DFT results

- Ti2ZnCdMg4 (#123), superlattice period 1 + 1: DFT-LDA (remark: not the ground state; doubtful: it includes the strain energy of another functional's geometry) enthalpy of formation 0.0 eV/atom
- Li2TaNbFe2Sn2 (#115), superlattice period 1 + 1: r2SCAN meta-GGA reciprocal of the direction-averaged inverse hole effective mass 0.880 m_0
- rutile cobalt difluoride: vdW-DF-cx computed VBM–CBM gap 0.0 eV
- Sc2GaS (#194): v2-sregTM average DOS within approximately ±0.4 eV of the Fermi level 0.524 states/eV per atom
- Zn2SSe (#122): GGA-PBEsol enthalpy of formation -0.7 eV/atom
- Sc3BiS2 (#71): r2SCAN meta-GGA average volume per atom 21 Å³/atom
- SrCaAg2As2 (#164): DFT-LDA computed VBM–CBM gap 0.0 eV
- Fe3CuBi2Sb2Te4 (#6), superlattice period 1 + 1: HISS (remark: not the ground state) computed VBM–CBM gap 0.0 eV